Simulation summary

[LAK on r2SCAN geometries] amorphous InGaZnO4 of low density (4.75 g/cm³), O atom (bonded to 2 In and 2 Zn at 1.98 to 2.13 Å), defect-free, quenched sample 5 (remark: such values missed their lab check; a learned potential made the glass): ¹⁷O QCC (C_Q) = -2.23 MHz